DFT results

CsVBr3 (P63/mmc), neutral Br vacancy, 30-atom cell, from the pure elements by PBE (remark: not the ground state; doubtful: it includes the strain energy of another functional's geometry) → E_form 3.54 eV
Ti2N2O (Cmc21), (010) surface, 9.1 Å film by PBEsol+U → CBM depth below vacuum 2.11 eV
YV6Sn6 (P6/mmm) by PBE → calculated band-gap energy 0.00 eV
ordered Cd0.5Zn0.5Te (11-20) (P3m1), 8.8 Å film by r2SCAN → surface energy 0.22 J m⁻²